Calculated properties

## trigonal RbAg2TlSe2 (P-3m1, trigonal), 25% unlike-species pairs, P-3m1 ordering
HSE06 hybrid DFT results
lattice parameter a: 4.555 Å
c: 9.541 Å
ρ: 6.428 g/cm3
average nearest-neighbour interatomic distance: 2.920 Å

## triclinic C5H6N2O4 (P-1, triclinic), +3% equibiaxial strain in (010), other strain components zero
DD-RSH-CAM results
calculated minimum direct band gap: 7.897 eV